Simulation summary

hexagonal ZrTi6Sb6 [P6/mmm] by GGA-PBEsol -> elastic constant C33 238.9 GPa, elastic constant C44 70.50 GPa, isotropic Poisson ratio (VRH) 0.223, v_L (polycrystal) 5.399 km/s, transverse acoustic velocity v_T in polycrystalline form 3.223 km/s, θ_D from elastic constants 395.9 K